Simulation summary

Q: What does GGA-PBE give for cadmium copper cobalt oxide (CdCuCo4O8) (space group F-43m, no. 216)?
A: The net magnetization is 0.07 μ_B/atom.